crystal & symmetry & system & method & remark & result \\
\hline
GeO$_{8}$Si$_{2}$Sn & C2, No. 5 & -0.8% uniaxial strain along [100] & SevenNet-0 (machine-learned potential) & - & energy relative to the unstrained cell 0.111 meV/atom; uniaxial stress, positive in tension -0.256 GPa \\
CdHgSSe & P3m1, No. 156 & -3% biaxial strain in the (0001) plane, other dimensions held & Stillinger-Weber (force field) & - & energy relative to the unstrained cell 22.09 meV/atom; mean in-plane stress, positive in tension -4.710 GPa \\
Ge$_{3}$N$_{8}$Sn$_{3}$ & C2, No. 5 & +0.5% uniaxial strain along [100] & r2SCAN meta-GGA & - & energy relative to the unstrained cell 0.118 meV/atom; uniaxial stress, positive in tension 0.893 GPa \\
LaO$_{8}$Ta$_{2}$Y & P2, No. 3 & -1% biaxial strain in the (010) plane & GGA-PBEsol & - & energy relative to the unstrained cell 2.743 meV/atom; mean in-plane stress, positive in tension -3.236 GPa \\
InGaAlP3 & P3m1 & +2% biaxial strain in the (0001) plane & GGA-PBE & doubtful: it includes the strain energy of another functional's geometry & energy relative to the unstrained cell -0.881 meV/atom \\
Se$_{5}$Te$_{4}$ & P1, No. 1 & +1.5% biaxial strain in the (100) plane, other dimensions held & GGA-PBEsol & - & energy relative to the unstrained cell 2.958 meV/atom; mean in-plane stress, positive in tension 1.160 GPa \\
CrFeO$_{3}$ & R32, No. 155 & +0.75% biaxial strain in the (11-20) plane & rigid-ion Morse (force field) & - & energy relative to the unstrained cell 1.302 meV/atom; mean in-plane stress, positive in tension 2.862 GPa \\
Ge$_{3}$Si & P-4m2, No. 115 & +2% uniaxial strain along [001] & rev-vdW-DF2 & - & energy relative to the unstrained cell 2.724 meV/atom; uniaxial stress, positive in tension 1.918 GPa \\
YNbO4 & P2/c & -1.5% biaxial strain in the (010) plane & GGA-PBE & - & energy relative to the unstrained cell 5.783 meV/atom; mean in-plane stress, positive in tension -4.922 GPa \\
CHf$_{4}$N$_{2}$ & I-4m2, No. 119 & -2.4% biaxial strain in the (100) plane, other dimensions held & GGA-PBEsol & doubtful & energy relative to the unstrained cell 27.72 meV/atom \\
Sn3GeSe8 & P2/m & +2% uniaxial strain along [100] & PBE+D3(BJ) & - & energy relative to the unstrained cell 2.706 meV/atom; uniaxial stress, positive in tension 1.742 GPa \\
CN$_{4}$Ti$_{5}$ & R-3m, No. 166 & +1% biaxial strain in the (0001) plane & GFN1-xTB (tight binding) & - & energy relative to the unstrained cell 2.917 meV/atom; mean in-plane stress, positive in tension 4.020 GPa \\
Co$_{2}$Fe$_{3}$O$_{5}$ & R-3m, No. 166 & -1% uniaxial strain along [0001] & PET-OMat-S (machine-learned potential) & doubtful: it relaxed to a cell whose proportions differ from the given one's by over 8% & energy relative to the unstrained cell 0.436 meV/atom; uniaxial stress, positive in tension -1.421 GPa \\
CuH & P63mc & -1% biaxial strain in the (10-10) plane & CHGNet 0.3.0 (machine-learned potential) & - & energy relative to the unstrained cell 0.364 meV/atom; mean in-plane stress, positive in tension -0.603 GPa \\
As$_{5}$In$_{6}$P & P3m1, No. 156 & +2.4% biaxial strain in the (0001) plane & PET-OMAD-S (machine-learned potential) & - & energy relative to the unstrained cell 11.12 meV/atom; mean in-plane stress, positive in tension 2.529 GPa \\
KNiPS$_{4}$ & P4$_{2}$/mnm, No. 136 & +3% biaxial strain in the (001) plane & r2SCAN meta-GGA & - & energy relative to the unstrained cell 9.158 meV/atom; mean in-plane stress, positive in tension 1.899 GPa \\
AsI$_{3}$ & R-3, No. 148 & +2% uniaxial strain along [1-100], other dimensions held & rev-vdW-DF2 & - & energy relative to the unstrained cell 1.425 meV/atom; uniaxial stress, positive in tension 0.654 GPa \\
HfO$_{6}$Sr$_{2}$Ti & Amm2, No. 38 & +1.2% uniaxial strain along [100] & GGA-PBEsol & - & energy relative to the unstrained cell 1.482 meV/atom; uniaxial stress, positive in tension 3.217 GPa \\
ScInGa2O6 & P-3m1 & -2% biaxial strain in the (10-10) plane & GGA-PBE & - & energy relative to the unstrained cell 7.720 meV/atom; mean in-plane stress, positive in tension -5.369 GPa \\
As$_{2}$Ga$_{3}$P & Cm, No. 8 & +1.2% uniaxial strain along [001] & GFN1-xTB (tight binding) & - & energy relative to the unstrained cell 0.782 meV/atom; uniaxial stress, positive in tension 0.899 GPa \\
AgCu$_{3}$Ti$_{4}$ & Amm2, No. 38 & +2% biaxial strain in the (001) plane & EAM (force field) & - & energy relative to the unstrained cell 1.219 meV/atom; mean in-plane stress, positive in tension 0.673 GPa \\
GaTe$_{2}$Tl & - & sheet, +1.5% uniaxial strain in its plane, at right angles to a shortest lattice vector & GGA-PBEsol & - & energy relative to the unstrained cell 1.076 meV/atom; uniaxial stress, positive in tension 0.651 N/m \\
GeO$_{6}$Si$_{2}$ & C222, No. 21 & +1% uniaxial strain along [010] & rigid-ion Morse (force field) & - & energy relative to the unstrained cell 0.497 meV/atom; uniaxial stress, positive in tension 1.075 GPa \\
SrHF & F-43m & +1.5% biaxial strain in the (001) plane & LAK & - & energy relative to the unstrained cell 2.157 meV/atom; mean in-plane stress, positive in tension 1.633 GPa \\
K2FeCoSe4 & C2 & +2.4% biaxial strain in the (001) plane & MACE-MPA-0 (machine-learned potential) & - & energy relative to the unstrained cell 2.996 meV/atom; mean in-plane stress, positive in tension 0.712 GPa \\
Pd3Ni5 & Pm & -1.2% biaxial strain in the (001) plane & MEAM (force field) & - & energy relative to the unstrained cell 4.556 meV/atom; mean in-plane stress, positive in tension -4.962 GPa \\
As$_{3}$Ga$_{2}$In$_{2}$P & P3m1, No. 156 & +1% biaxial strain in the (10-10) plane & GGA-PBE & - & energy relative to the unstrained cell 1.750 meV/atom; mean in-plane stress, positive in tension 1.108 GPa \\
Ga$_{3}$O$_{6}$Sc & Cm, No. 8 & -2.4% biaxial strain in the (001) plane & MACE-MPA-0 (machine-learned potential) & - & energy relative to the unstrained cell 12.54 meV/atom; mean in-plane stress, positive in tension -7.338 GPa \\
HfTi3Si4 & Pmn21 & -1% biaxial strain in the (001) plane & DFT-LDA & - & energy relative to the unstrained cell 3.519 meV/atom; mean in-plane stress, positive in tension -3.652 GPa \\
Bi2Te3 & R-3m & -1.5% biaxial strain in the (0001) plane & DFT-LDA & - & energy relative to the unstrained cell 3.311 meV/atom; mean in-plane stress, positive in tension -1.093 GPa \\
AgCu$_{5}$Sn$_{2}$ & Pm, No. 6 & -0.75% uniaxial strain along [100] & PET-OMAD-S (machine-learned potential) & - & energy relative to the unstrained cell 0.182 meV/atom; uniaxial stress, positive in tension -0.531 GPa \\
AgP$_{2}$ & P2$_{1}$/c, No. 14 & +4.5% shear strain between [001] and [010] & SevenNet-0 (machine-learned potential) & - & energy relative to the unstrained cell 1.828 meV/atom; shear stress 0.693 GPa \\